Computed values

Sn6Te3Se2 in #12 was studied in MS0 (remark: doubtful: it includes the strain energy of another functional's geometry), where its energy of mixing ΔE_mix (reference states: Sn6Se5 and Sn6Te5, both in space group C2/m) equals -8.381 meV atom⁻¹.